At the SevenNet-0 (machine-learned potential) level, YV2Ge2 [I4/mmm, tetragonal] shows a volume per atom of 18 Å³/atom.